Computed values

Calculations on Si2N2O (Cmc21) (+2% biaxial strain in the (100) plane) with PBEsol yield a longest distance from O to its first shell of neighbours of 1.631 Å and a strain normal to the (100) plane of -0.926 %. With PBEsol, we obtain for theta-aluminum oxide (+2% [001] uniaxial strain) a longest distance from O to its first shell of neighbours of 2.005 Å and a mean transverse strain of -0.690 %. With PBEsol, we obtain for sodium metasilicate (Na2SiO3) (Cmc21, #36) ((010)-plane biaxial strain: +1%) a longest distance from O to its first shell of neighbours of 1.695 Å and a strain normal to the (010) plane of -0.817 %. Calculations on ordered W0.75Mo0.25O3 (Pmmm, #47) (+1% [100] uniaxial strain) with PBE yield a longest distance from O to its first shell of neighbours of 1.931 Å and a mean transverse strain of -0.067 %. With r2SCAN, we obtain for IrMoO5 (Pmma, #51) (+3.6% [001]/[010] shear strain) a longest distance from O to its first shell of neighbours of 2.338 Å. Calculations on tantala (Ta2O5) (Cm, #8) (+3% [100]/[010] shear strain) with r2SCAN (remark: doubtful: the result may have an error that comes from the set-up or the analysis) yield a longest distance from O to its first shell of neighbours of 2.478 Å. Calculations on B-phase vanadium dioxide ((001)-plane biaxial strain: +0.8%) with PBE yield a longest distance from O to its first shell of neighbours of 2.119 Å and a strain normal to the (001) plane of -0.844 %. Calculations on HfWO5 (Pm) (+0.75% biaxial strain in the (100) plane) with PBE yield a longest distance from O to its first shell of neighbours of 2.164 Å and a strain normal to the (100) plane of -0.462 %. Calculations on ordered Ge0.5Si0.5O2 (Cmmm, #65) (+2% [001] uniaxial strain) with PBEsol yield a longest distance from O to its first shell of neighbours of 1.915 Å and a mean transverse strain of -0.633 %. Calculations on WRuO4 (Cmmm, #65) ((010)-plane biaxial strain: -2%) with PBE yield a longest distance from O to its first shell of neighbours of 2.026 Å and a strain normal to the (010) plane of 0.788 %. With PBE, we obtain for Cs2Na2Sb2O5 (Cm, #8) ((010)-plane biaxial strain: +1%) a longest distance from O to its first shell of neighbours of 2.109 Å and a strain normal to the (010) plane of -0.282 %. With PBEsol, we obtain for monoclinic H2CdO2 a longest distance from O to its first shell of neighbours of 1.015 Å. With LDA, we obtain for Hf3ZrO8 (C2/m) (-1% biaxial strain in the (001) plane) a longest distance from O to its first shell of neighbours of 2.070 Å and a strain normal to the (001) plane of 1.311 %. With PBEsol, we obtain for copper gallium oxide (CuGaO2) (Pna21, #33) ((100)-plane biaxial strain: -0.5%) a longest distance from O to its first shell of neighbours of 1.948 Å and a strain normal to the (100) plane of 0.630 %. With PBEsol, we obtain for Ba2LaTaO6 (C2/m, #12) ((001)-plane biaxial strain: +2%) a longest distance from O to its first shell of neighbours of 2.013 Å and a strain normal to the (001) plane of -2.006 %. Calculations on Hf3N2O3 (Cmcm, #63) (-2.25% [100] uniaxial strain) with PBEsol yield a longest distance from O to its first shell of neighbours of 2.318 Å and a mean transverse strain of 0.800 %. Calculations on lead hafnate (PbHfO3) (Amm2, #38) ((100)-plane biaxial strain: +2.4%) with r2SCAN yield a longest distance from O to its first shell of neighbours of 2.255 Å and a strain normal to the (100) plane of -1.546 %. Calculations on Li2MnO2F (Cc, #9) ((001)-plane biaxial strain: +1%) with PBEsol yield a longest distance from O to its first shell of neighbours of 2.285 Å and a strain normal to the (001) plane of -0.469 %. Calculations on Fe3NiO4 (Pmmm, #47) ((001)-plane biaxial strain: -1%) with PBEsol yield a longest distance from O to its first shell of neighbours of 2.145 Å and a strain normal to the (001) plane of 1.532 %. Calculations on NaSrTa2O6 (Cmmm) (+1% biaxial strain in the (001) plane) with LDA yield a longest distance from O to its first shell of neighbours of 1.996 Å and a strain normal to the (001) plane of -0.452 %. Calculations on CuGaW2O8 (P2, #3) ((001)-plane biaxial strain: -4.5%) with PBE yield a longest distance from O to its first shell of neighbours of 2.115 Å and a strain normal to the (001) plane of 3.900 %. Calculations on beta-TaNO (-0.75% [100] uniaxial strain) with LDA yield a longest distance from O to its first shell of neighbours of 2.146 Å and a mean transverse strain of 0.210 %. With PBEsol, we obtain for Mn3OF5 (P-1, #2) (remark: not the ground state) a longest distance from O to its first shell of neighbours of 1.933 Å. Calculations on titanium orthosilicate (TiSiO4) (Cmmm, #65) ((001)-plane biaxial strain: +1%) with PBE yield a longest distance from O to its first shell of neighbours of 2.047 Å and a strain normal to the (001) plane of -0.541 %.